Compound & Space group & System & Theory & Calculated band gap [eV] \\
\hline
orthorhombic HfWTi₂Si₄ & #25 & at a pressure of 12 GPa & vdW-DF3-opt2 & 0.00 \\
hexagonal BaCaAsH & #186 & - & GW (G0W0@HSE06) & 2.90 \\
tetragonal UCuP₂ & #139 & under biaxial strain of +4.5% in the (001) plane, other dimensions fixed & HSE & 0.00 \\
trigonal Cr₃NbHf₂N₆ & #156 & at a pressure of 5 GPa & HSEsol & 0.00 \\